crystal & case & functional & remark & standard Gibbs energy change at 25 °C [kJ/mol] \\
\hline
the aqueous conversion of [MnBr(H2O)5]⁺ (octahedral, sextet) to [MnBr(H2O)4]⁺ (trigonal bipyramidal, sextet) & balanced by liquid water & ωB97M-V/SMD//B3LYP-D4 with no outer waters & not checked against measurements & 12.4 \\
the aqueous conversion of [Sb(C3H2O4)(OH)4]⁻ (octahedral, singlet, ligand bound by 2 carboxyl O) to [Sb(C3H3O4)(OH)5]⁻ (octahedral, singlet, ligand bound by 1 carboxyl O, protonated at carboxyl O) & balanced by liquid water; ligand, in any protonation state: malonate & LC-ωPBE-D3(BJ)/SMD//B3LYP-D4 with no outer waters & not checked against measurements & 20.2 \\
aqueous conversion of [MoO2(C6H4O2)(C6H5O2)(H2O)]⁻ (distorted octahedral, singlet, ligand bound by 3 phenolic O, protonated at phenolic O) to [MoO2(C6H4O2)(C6H5O2)]⁻ (trigonal bipyramidal, singlet, ligand bound by 3 phenolic O, protonated at phenolic O) & balanced by liquid water; ligand, in any protonation state: catecholate & r2SCAN-D4/SMD//B3LYP-D4 with no outer waters & not checked against measurements & 1.2 \\
aqueous conversion of [Pd(C5H7O2)(OH)(H2O)] (square planar, singlet, ligand bound by 2 carbonyl O) to [Pd(C5H7O2)(OH)(H2O)2] (square planar, singlet, ligand bound by 1 C) & balanced by liquid water; ligand, in any protonation state: acetylacetonate & ωB97M-V/SMD//B3LYP-D4 with no outer waters & not checked against measurements & 27.8 \\
aqueous conversion of [TiF2(OH)(H2O)3] (octahedral, doublet) to [TiF2(OH)(H2O)2] (trigonal bipyramidal, doublet) & balanced by liquid water & r2SCAN-D4/SMD//B3LYP-D4 with no outer waters & not checked against measurements & 9.7 \\
aqueous conversion of [Cu(C6H8N3O2)(H2O)] (trigonal planar, singlet, ligand bound by 1 amine N and 1 ring N, protonated at ring N) to [Cu(C6H8N3O2)(H2O)] (T-shaped, singlet, ligand bound by 1 amine N and 1 ring N, protonated at ring N) & ligand, in any protonation state: L-histidinate & ωB97M-V/SMD//B3LYP-D4 with 12 explicit outer waters and a learned potential's vibrations & not checked against measurements; unsure by about 10 kJ/mol & 5.0 \\
aqueous conversion of [Ba(C4H4O6)(H2O)6] (distorted tricapped trigonal prismatic, singlet, ligand bound by 2 alcohol OH and 1 carboxyl O, protonated at coordinated alcohol O ×2) to [Ba(C4H4O6)(H2O)5] (dodecahedral, singlet, ligand bound by 2 alcohol OH and 1 carboxyl O, protonated at coordinated alcohol O ×2) & balanced by liquid water; ligand, in any protonation state: L-tartrate & ωB97M-V/SMD//B3LYP-D4 with no outer waters & not checked against measurements & -2.4 \\
aqueous conversion of [Hf(C3H6NO3)(OH)3(H2O)] (octahedral, singlet, ligand bound by 1 alcohol O and 1 carboxyl O, protonated at amine N) to [Hf(C3H7NO3)(OH)4(H2O)] (octahedral, singlet, ligand bound by 1 carboxyl O, protonated at alcohol O and amine N) & balanced by liquid water; ligand, in any protonation state: L-serinate & ωB97M-V/SMD//B3LYP-D4 with 12 explicit outer waters and a learned potential's vibrations & not checked against measurements; unsure by about 10 kJ/mol & 25.0 \\
the aqueous conversion of [Mn(C2H4NO2)2(H2O)2] (octahedral, sextet, ligand bound by 2 amine N and 2 carboxyl O) to [Mn(C2H4NO2)2(H2O)3] (octahedral, sextet, ligand bound by 1 amine N and 2 carboxyl O) & balanced by liquid water; ligand, in any protonation state: glycinate & ωB97M-V/SMD//B3LYP-D4 with 12 explicit outer waters and a learned potential's vibrations & not checked against measurements; unsure by about 10 kJ/mol & 5.0 \\
aqueous conversion of [Ce(C2H6O7P2)(H2O)6]⁺ (capped square antiprismatic, doublet, ligand bound by 1 alcohol OH and 2 phosphoryl O, protonated at coordinated alcohol O and phosphoryl O ×2) to [Ce(C2H6O7P2)(H2O)5]⁺ (capped trigonal prismatic, doublet, ligand bound by 2 phosphoryl O, protonated at alcohol O and phosphoryl O ×2) & balanced by liquid water; ligand, in any protonation state: 1-hydroxyethane-1,1-diphosphonate & ωB97M-V/SMD//B3LYP-D4 with no outer waters & not checked against measurements & 2.4 \\
aqueous conversion of [Sn(NH3)(OH)(H2O)2]⁺ (distorted seesaw, singlet) to [Sn(NH3)(OH)(H2O)]⁺ (trigonal pyramidal, singlet) & balanced by liquid water & LC-ωPBE-D3(BJ)/SMD//B3LYP-D4 with no outer waters & not checked against measurements & 1.5 \\
aqueous conversion of [Cu(C2H3O2)3(H2O)2]⁻ (square pyramidal, doublet, ligand bound by 3 carboxyl O) to [Cu(C2H3O2)3]⁻ (square planar, doublet, ligand bound by 4 carboxyl O) & balanced by liquid water; ligand, in any protonation state: acetate & ωB97M-V/SMD//B3LYP-D4 with no outer waters & not checked against measurements & -5.5 \\
aqueous conversion of [Y(C6H4O2)2(H2O)4]⁻ (dodecahedral, singlet, ligand bound by 4 phenolic O) to [Y(C6H4O2)2(H2O)5]⁻ (dodecahedral, singlet, ligand bound by 3 phenolic O) & balanced by liquid water; ligand, in any protonation state: catecholate & ωB97M-V/SMD//B3LYP-D4 with 12 explicit outer waters and a learned potential's vibrations & not checked against measurements; unsure by about 10 kJ/mol & 18.0 \\
aqueous conversion of [Cr(C2H7NO)(C2H8NO)(OH)(H2O)2]³⁺ (octahedral, quartet, ligand bound by 2 alcohol OH and 1 amine N, protonated at amine N and coordinated alcohol O ×2) to [Cr(C2H7NO)2(H2O)4]³⁺ (octahedral, quartet, ligand bound by 2 amine N, protonated at alcohol O ×2) & balanced by liquid water; ligand, in any protonation state: ethanolamine & LC-ωPBE-D3(BJ)/SMD//B3LYP-D4 with no outer waters & not checked against measurements & 29.4 \\
aqueous conversion of [NbO(H2PO4)2(OH)(H2O)2] (distorted octahedral, singlet, ligand bound by 2 phosphoryl O, protonated at phosphoryl O ×4) to [NbO(H2PO4)(H3PO4)(OH)2(H2O)] (octahedral, singlet, ligand bound by 2 phosphoryl O, protonated at phosphoryl O ×5) & balanced by liquid water; ligand, in any protonation state: phosphate & r2SCAN-D4/SMD//B3LYP-D4 with no outer waters & not checked against measurements & 1.3 \\
aqueous conversion of [Y(C6H4O2)(OH)(H2O)5] (dodecahedral, singlet, ligand bound by 2 phenolic O) to [Y(C6H4O2)(OH)(H2O)4] (pentagonal bipyramidal, singlet, ligand bound by 2 phenolic O) & balanced by liquid water; ligand, in any protonation state: catecholate & LC-ωPBE-D3(BJ)/SMD//B3LYP-D4 with no outer waters & not checked against measurements & -20.2 \\